Calculations on the reaction F* + MoCl5 → Cl* + MoFCl4 on amorphous Si3N4 bearing 4.3 fluorine atoms and 4.3 NH groups per square nanometer (1.16 nm² cell, gas at 10 Pa) with transition-state theory on optB88-vdW//r2SCAN+rVV10 (remark: r2SCAN+rVV10 missed its lab check on sticking probabilities; a lower path may exist; its edge-sharing tetrahedra may be unusually reactive; one patch of a glass that a learned potential made; the slab has a lower form; with estimated vibrations) yield a log10 of the first-order rate constant for reaction of the adsorbed species, in s⁻¹, at 250 °C of 0.7.

With ωB97X-D3(BJ), we obtain for gaseous SiH3(hmds) (name: (bis(trimethylsilyl)amino)silane) a distance from central Si to ligand H of 1.489 angstrom, a distance from central Si to ligand N of 1.725 angstrom, a smallest H-Si-H angle (at the central atom) of 107 degrees, a largest H-Si-H angle (at the central atom) of 108 degrees, a smallest H-Si-N angle (at the central atom) of 109 degrees and a largest H-Si-N angle (at the central atom) of 113 degrees.

Calculations on an isolated slab with 8 metal-atom layers built from bulk ferroelectric Pca21 Hf0.5Zr0.5O2 in the (101) orientation (polar axis c, Hf and Zr in alternate planes, bare) with r2SCAN+rVV10 (remark: not checked against measurements) yield a relative energy of the parent bulk polymorph, referenced to bulk monoclinic P21/c of 38.7 meV per cation and a difference in vacuum energy level, positively poled face minus negatively poled face of -2.12 eV.

Calculations on thermal ALD of RuSi on Ru/Si-terminated CsCl-type RuSi(110) from Ru(acac)2(CO)2, then SiCl4, then H2 (doses: 10 Pa for 2 s then 100 Pa for 10 s then 100 Pa for 10 s, with 5 s purges, acac: acetylacetonate) with a mean-field microkinetic model on rev-vdW-DF2 (worse than guessing on published processes) (remark: this model missed its lab check; the model has no sink for the precursor's carbon, so any that stays limits growth; some by-products' volatility is assumed; saturation is unsure, as dense layers rebuild the surface; the precursor may go on decomposing, so the real window may end far lower; the film may be impure) yield a minimum ALD-window substrate temperature (50–400 °C scanned) of 400 °C.